First-principles data

[rev-vdW-DF2] ScInAl2N4(11-20) surface (R-3m, #166), 6.2 Å thick film: electron affinity = 4.64 eV
[PBEsol] HfTiZr2O8 (I-42m, #121), neutral zirconium vacancy (V_Zr), supercell of 24 atoms: net spin moment of the cell = 4 μB, largest spin moment on one atom = 0.428 μB
[LDA] ZrTiPb2 (Pmma): lattice constant a = 8.281 Å, lattice constant b = 4.116 Å, lattice constant c = 5.038 Å
[r²SCAN+D4] Bi3SbTe6 (Cm), sheet, 2 layers: mean electron effective mass = 0.10 m_e
[r2SCAN] Ga3AlN2P2 (Cm, #8): shortest distance between two atoms = 1.878 Å
[LDA] YInTeSe(11-20) surface (R3m, #160), 4.2 Å thick film (remark: doubtful: it includes the strain energy of another functional's geometry): surface energy = 0.55 J/m2
[PBE] monoclinic cobalt diantimonide: volume = 20.4 Å³/atom
[PBE] TiTaNbC3 (I4mm), (110) surface, 6.6 Å film: work function = 3.62 eV
[r2SCAN] CoCu2, (001) thin film, ≈11 Å thick, Cu → Ag substitution at the outermost Cu sites: net magnetic moment = 0.59 μB/atom
[EAM (force field)] Pt3Pd2 (C2/m, #12): lowest optical phonon at the zone centre (negative if imaginary) = 81.66 cm⁻¹
[r2SCAN] In3PSb2 (P3m1, #156), antimony-site germanium (Ge_Sb) (site 2 of 2), doped with 5.56% germanium: lattice constant a = 4.462 Å, lattice constant c = 11.02 Å, mean distance from the doped site to its 4 nearest neighbours = 2.609 Å, change in volume per atom = -0.858 %
[HSE06] dithallium oxide (Tl2O) (R-3m, #166), freestanding sheet, 4-layer stack: calculated band gap = 1.19 eV